CsKTeSe [P3m1], +2.4% uniaxial strain along [11-20], other dimensions held by LDA → calculated E_gap 0.4 eV